{"formula": "solution-phase equilibrium [La(C2H6O7P2)(H2O)6]⁺ ⇄ [La(C2H5O7P2)(H2O)5] + H⁺ + H2O (solvent: water)", "case": "ligand, in any protonation state: 1-hydroxyethane-1,1-diphosphonate", "xc": "r²SCAN-D4/SMD//B3LYP-D4 with 12 explicit outer waters", "remark": "the same calculation in ωB97M-V/SMD missed its lab check; the method's mean absolute error on like measurements is 2.6 log units", "pKa (25 °C)": 5.4}
{"formula": "[Hg(C3H4N2)(H2O)5]²⁺ = [Hg(C3H4N2)(OH)(H2O)]⁺ + 3 H2O + H⁺ (aqueous)", "case": "ligand, in any protonation state: imidazole", "xc": "PBE0-D3(BJ)/SMD//B3LYP-D4 with no outer waters and a literature proton hydration energy", "remark": "the same calculation in ωB97M-V/SMD missed its lab check; the method's mean absolute error on like measurements is 4.1 log units", "pKa (25 °C)": -5.5}
{"formula": "[Sn(C3H2O4)(H2O)2] = [Sn(C3H2O4)(OH)]⁻ + H2O + H⁺ in water", "case": "ligand, in any protonation state: malonate", "xc": "PBE0-D3(BJ)/SMD//B3LYP-D4 with no outer waters and a literature proton hydration energy", "remark": "the same calculation in ωB97M-V/SMD missed its lab check; the method's mean absolute error on like measurements is 4.1 log units", "pKa (25 °C)": 3.8}
{"formula": "dissociation of [TaO(C6H4O2)(OH)2(H2O)]⁻ into [TaO(C6H4O2)(OH)3]²⁻ and H⁺ in water", "case": "ligand, in any protonation state: catecholate", "xc": "DLPNO-CCSD(T)/CBS//B3LYP-D4 plus ωB97M-V/SMD solvation with no outer waters and a literature proton hydration energy", "remark": "the same calculation in ωB97M-V/SMD missed its lab check; the method's mean absolute error on like measurements is 4.4 log units", "pKa (25 °C)": 13.0}
{"formula": "[In(C3H4N2)2(H2O)4]³⁺(aq) ⇌ [In(C3H4N2)2(OH)(H2O)3]²⁺(aq) + H⁺(aq)", "case": "ligand, in any protonation state: pyrazole", "xc": "PBE0-D3(BJ)/SMD//B3LYP-D4 with 12 explicit outer waters", "remark": "the same calculation in ωB97M-V/SMD missed its lab check; the method's mean absolute error on like measurements is 2.2 log units", "pKa (25 °C)": 0.2}
{"formula": "acid dissociation [Au(C2H4O2)(OH)(H2O)2]²⁺ ⇌ [Au(C2H3O2)(OH)(H2O)2]⁺ + H⁺ in water", "case": "ligand, in any protonation state: acetate", "xc": "r²SCAN-D4/SMD//B3LYP-D4 with no outer waters and a literature proton hydration energy", "remark": "the same calculation in ωB97M-V/SMD missed its lab check; the method's mean absolute error on like measurements is 4.0 log units", "pKa (25 °C)": -10.9}
{"formula": "reaction [Ge(C3H2O4)2(H2O)2](aq) ⇌ [Ge(C3H2O4)2(OH)(H2O)]⁻(aq) + H⁺(aq)", "case": "ligand, in any protonation state: malonate", "xc": "ωB97M-V/SMD//B3LYP-D4 with 12 explicit outer waters", "remark": "this method missed its lab check; the method's mean absolute error on like measurements is 1.6 log units", "pKa (25 °C)": 0.1, "standard molar Gibbs energy of reaction at 25 °C [kJ/mol]": 0.5}
{"formula": "acid dissociation [Pd(C2H8N2)(H2O)2]²⁺ ⇌ [Pd(C2H8N2)(OH)(H2O)]⁺ + H⁺ in water", "case": "ligand, in any protonation state: ethylenediamine", "xc": "PBE0-D3(BJ)/SMD//B3LYP-D4 with 12 explicit outer waters", "remark": "the same calculation in ωB97M-V/SMD missed its lab check; the method's mean absolute error on like measurements is 2.2 log units; a structure keeps a stray imaginary mode", "pKa (25 °C)": 3.3}
{"formula": "solution-phase equilibrium [Zn(CH2N5)(H2O)5]⁺ ⇄ [Zn(CH2N5)(OH)(H2O)3] + H⁺ + H2O (solvent: water)", "case": "ligand, in any protonation state: 5-aminotetrazolate", "xc": "r²SCAN-D4/SMD//B3LYP-D4 with no outer waters and a literature proton hydration energy", "remark": "the same calculation in ωB97M-V/SMD missed its lab check; the method's mean absolute error on like measurements is 4.0 log units", "pKa (25 °C)": 8.7}
{"formula": "solution-phase equilibrium [Cd(C4H5O6)(H2O)6]⁺ ⇄ [Cd(C4H4O6)(H2O)5] + H⁺ + H2O (solvent: water)", "case": "ligand, in any protonation state: L-tartrate", "xc": "ωB97M-V/SMD//B3LYP-D4 with 12 explicit outer waters", "remark": "this method missed its lab check; the method's mean absolute error on like measurements is 1.6 log units", "pKa (25 °C)": 2.6, "standard molar Gibbs energy of reaction at 25 °C [kJ/mol]": 15.0}
{"formula": "the aqueous equilibrium [Hg(SO4)(H2O)5] ⇌ [Hg(SO4)(OH)(H2O)2]⁻ + 2 H2O + H⁺", "case": "ligand, in any protonation state: sulfate", "xc": "PBE0-D3(BJ)/SMD//B3LYP-D4 with no outer waters and a literature proton hydration energy", "remark": "the same calculation in ωB97M-V/SMD missed its lab check; the method's mean absolute error on like measurements is 4.1 log units", "pKa (25 °C)": -1.6}
{"formula": "the aqueous equilibrium [Ca(C6H4O2)(H2O)6] ⇌ [Ca(C6H4O2)(OH)(H2O)5]⁻ + H⁺", "case": "ligand, in any protonation state: catecholate", "xc": "LC-ωPBE-D3(BJ)/SMD//B3LYP-D4 with no outer waters and a literature proton hydration energy", "remark": "the same calculation in ωB97M-V/SMD missed its lab check; the method's mean absolute error on like measurements is 4.1 log units", "pKa (25 °C)": 18.6}
{"formula": "reaction [As(C3H3O4)(OH)2](aq) ⇌ [As(C3H2O4)(OH)2]⁻(aq) + H⁺(aq)", "case": "ligand, in any protonation state: malonate", "xc": "r²SCAN-D4/SMD//B3LYP-D4 with 12 explicit outer waters", "remark": "the same calculation in ωB97M-V/SMD missed its lab check; the method's mean absolute error on like measurements is 2.6 log units", "pKa (25 °C)": 0.4}
{"formula": "reaction [Sn(C2H3O2)(OH)3(H2O)2](aq) ⇌ [Sn(C2H3O2)(OH)4(H2O)]⁻(aq) + H⁺(aq)", "case": "ligand, in any protonation state: acetate", "xc": "ωB97M-V/SMD//B3LYP-D4 with no outer waters and a literature proton hydration energy", "remark": "this method missed its lab check; the method's mean absolute error on like measurements is 4.1 log units", "pKa (25 °C)": 2.1, "standard molar Gibbs energy of reaction at 25 °C [kJ/mol]": 12.1}